formula; symmetry; case; theory; remark; result
Zn2MgS2Se; Imm2; -; SOGGA; -; ε(0) 9
Mo2C (molybdenum hemicarbide); P-31m; -; GGA-PBEsol; -; N(E) within ~0.2 eV of E_F 0.641 states/eV per atom
NaAuPbTe2; P-1; neutral Na vacancy, 30-atom cell, from the pure elements; PET-OMAD-S (machine-learned potential); -; ΔE_f 1.9 eV
Sn3InAu4Sr2; C222; Pt(Au) center (site 2 of 3), 1 in 12; r2SCAN+SOC; doubtful: it includes the strain energy of another functional's geometry; energy of substitution -0.4 eV
Fe2Si (diiron silicide); P-62m; (10-10) surface plane, 22.2 Å film; r2SCAN+rVV10; -; vacuum work function 4.7 eV
ZnLaCa; I4mm; -; r²SCAN; -; "length of lattice vector a 3.663 angstrom; c-axis lattice parameter 13.70 angstrom; density 4.415 g/cc; mean NN distance 3.168 angstrom; shortest interatomic distance d_min 3.162 angstrom"
MgCs2Cl4; I4/mmm; -; LDA; doubtful: it includes the strain energy of another functional's geometry; E_form -2.2 eV per atom
ScRbF2Cl2; P4/mmm; -; GW (G₀W₀@HSE06); -; calculated band gap E_g 9.0 eV
PbNb4Ta4; Imm2; -; r²SCAN; -; V/N 19 Å^3/atom
Cu3Pt4W; I4/mmm; (100) surface plane, 5.8 Å film; HSE06; -; vacuum work function 5.1 eV
Ti2ZrN3; P-3m1; neutral V(Ti) center (site 3 of 3), 48-atom cell, from the pure elements; GGA-PBEsol; -; ΔE_f 4.1 eV
Al2Ru; I4/mmm; Sb(Ru) center, 1 in 9; WC; doubtful: it includes the strain energy of another functional's geometry; energy of substitution 5.0 eV